{"compound": "NbMn4Al", "space_group": "F-43m", "method": "PBEsol+DMFT", "max. long-lived d moment (PM state) [μ_B]": 2.176, "maximum instantaneous local moment of a d shell [μ_B]": 2.880}
{"compound": "TiZr5N6", "space_group": "P4/mmm, tetragonal", "method": "PBEsol+DMFT", "max. long-lived d moment (PM state) [μ_B]": 0.149, "maximum instantaneous local moment of a d shell [μ_B]": 1.425, "mass enhancement m*/m": 1.074}
{"compound": "PdZr2", "space_group": "I4/mcm, tetragonal", "method": "PBEsol+DMFT", "max. long-lived d moment (PM state) [μ_B]": 0.000, "maximum instantaneous local moment of a d shell [μ_B]": 0.813, "mass enhancement m*/m": 1.003}
{"compound": "Co2FeSi", "space_group": "Fm-3m", "system": "-2.4% uniaxial strain along [001]", "method": "PBEsol+DMFT", "max. long-lived d moment (PM state) [μ_B]": 2.489, "maximum instantaneous local moment of a d shell [μ_B]": 2.702}
{"compound": "VRh", "space_group": "Pm-3m, cubic", "system": "in the VCo lattice", "method": "PBEsol+DMFT", "max. long-lived d moment (PM state) [μ_B]": 0.747, "maximum instantaneous local moment of a d shell [μ_B]": 1.985, "mass enhancement m*/m": 1.568}
{"compound": "NbCoGa2", "space_group": "P4/mmm, tetragonal", "system": "-3% axial strain along [100] at fixed cross-section", "method": "PBEsol+DMFT", "max. long-lived d moment (PM state) [μ_B]": 0.293, "maximum instantaneous local moment of a d shell [μ_B]": 1.706, "mass enhancement m*/m": 1.488}
{"compound": "Rb2VCl3F", "space_group": "Immm", "system": "+1.6% uniaxial strain along [001]", "method": "PBEsol+DMFT", "remark": "not the ground state", "max. long-lived d moment (PM state) [μ_B]": 2.970, "maximum instantaneous local moment of a d shell [μ_B]": 3.021}
{"compound": "PtPd", "space_group": "I41/amd, tetragonal", "method": "PBEsol+DMFT", "max. long-lived d moment (PM state) [μ_B]": 0.089, "maximum instantaneous local moment of a d shell [μ_B]": 0.779, "mass enhancement m*/m": 1.063}
{"compound": "FeAl", "space_group": "Imma, orthorhombic", "method": "PBEsol+DMFT", "max. long-lived d moment (PM state) [μ_B]": 1.189, "maximum instantaneous local moment of a d shell [μ_B]": 2.006, "mass enhancement m*/m": 3.194}
{"compound": "Y2Ru3Pt", "space_group": "R-3m", "method": "PBEsol+DMFT", "max. long-lived d moment (PM state) [μ_B]": 0.159, "maximum instantaneous local moment of a d shell [μ_B]": 1.557, "mass enhancement m*/m": 1.213}
{"compound": "RhClBr2", "space_group": "C2/m", "method": "PBEsol+DMFT", "max. long-lived d moment (PM state) [μ_B]": 0.038, "maximum instantaneous local moment of a d shell [μ_B]": 1.124}
{"compound": "Cr4N", "space_group": "Cmmm, orthorhombic", "system": "P = 2.5 GPa", "method": "PBEsol+DMFT", "max. long-lived d moment (PM state) [μ_B]": 0.494, "maximum instantaneous local moment of a d shell [μ_B]": 2.111, "mass enhancement m*/m": 1.505}
{"compound": "CaCuO2", "space_group": "P4/mmm, tetragonal", "system": "(110)-plane biaxial strain: +1.6%", "method": "PBEsol+DMFT", "max. long-lived d moment (PM state) [μ_B]": 0.237, "maximum instantaneous local moment of a d shell [μ_B]": 0.791, "mass enhancement m*/m": 2.071}
{"compound": "ThCr2Si2-type SrCo2Si2", "system": "(001)-plane biaxial strain: -1%", "method": "PBEsol+DMFT", "max. long-lived d moment (PM state) [μ_B]": 0.073, "maximum instantaneous local moment of a d shell [μ_B]": 1.347, "mass enhancement m*/m": 1.184}
{"compound": "Fe3Ge", "space_group": "Fm-3m, cubic", "method": "PBEsol+DMFT", "max. long-lived d moment (PM state) [μ_B]": 2.402, "maximum instantaneous local moment of a d shell [μ_B]": 2.645}
{"compound": "TiVRhGa", "space_group": "F-43m, cubic", "method": "PBEsol+DMFT", "max. long-lived d moment (PM state) [μ_B]": 2.573, "maximum instantaneous local moment of a d shell [μ_B]": 2.921}
{"compound": "Ca4Ru", "space_group": "Pm-3m, cubic", "method": "PBEsol+DMFT", "max. long-lived d moment (PM state) [μ_B]": 0.109, "maximum instantaneous local moment of a d shell [μ_B]": 1.156, "mass enhancement m*/m": 1.051}
{"compound": "TiPtAg", "space_group": "I4mm", "method": "PBEsol+DMFT", "max. long-lived d moment (PM state) [μ_B]": 0.123, "maximum instantaneous local moment of a d shell [μ_B]": 1.586, "mass enhancement m*/m": 1.143}
{"compound": "Sc2TiAl", "space_group": "Fm-3m", "method": "PBEsol+DMFT", "max. long-lived d moment (PM state) [μ_B]": 1.938, "maximum instantaneous local moment of a d shell [μ_B]": 2.326}
{"compound": "CuV2O6", "space_group": "P-1, triclinic", "system": "+1% [001] uniaxial strain", "method": "PBEsol+DMFT", "max. long-lived d moment (PM state) [μ_B]": 0.806, "maximum instantaneous local moment of a d shell [μ_B]": 0.934}
{"compound": "RuGa2Al6", "space_group": "P-62m", "method": "PBEsol+DMFT", "max. long-lived d moment (PM state) [μ_B]": 0.066, "maximum instantaneous local moment of a d shell [μ_B]": 1.371, "mass enhancement m*/m": 1.028}
{"compound": "TiSeTe", "space_group": "P-3m1", "method": "PBEsol+DMFT", "max. long-lived d moment (PM state) [μ_B]": 0.109, "maximum instantaneous local moment of a d shell [μ_B]": 1.511, "mass enhancement m*/m": 1.155}
{"compound": "MoFe2ScN", "space_group": "P4/mmm, tetragonal", "system": "in the MoFe2GaN lattice", "method": "PBEsol+DMFT", "max. long-lived d moment (PM state) [μ_B]": 0.991, "maximum instantaneous local moment of a d shell [μ_B]": 1.986, "mass enhancement m*/m": 2.042}
{"compound": "NiCuSb2", "space_group": "P-3m1, trigonal", "system": "(11-20)-plane biaxial strain: +2%", "method": "PBEsol+DMFT", "max. long-lived d moment (PM state) [μ_B]": 0.049, "maximum instantaneous local moment of a d shell [μ_B]": 0.962, "mass enhancement m*/m": 1.097}